Q: What does VASP (PBEsol) give for GaP with 45% InP, doped with 10^18.85 cm⁻³ Mg, grown at 1000 °C with anion share 0.5 and 10^−1 bar of hydrogen, annealed at 475 °C?
A: The log₁₀(p/cm⁻³) is 18.85, the log10 of the solid solubility limit in atoms/cm³ is 19.46 and the dopant chemical potential relative to saturation is -0.216 eV.